Computed values

When Pb5Bi2S8 (space group P-3m1) is calculated with r²SCAN+rVV10, the mean Bader basin volume (Pb) is 24.1 Å³, the mean Bader basin volume (Bi) is 23.1 Å³ and the mean Bader basin volume (S) is 28.2 Å³.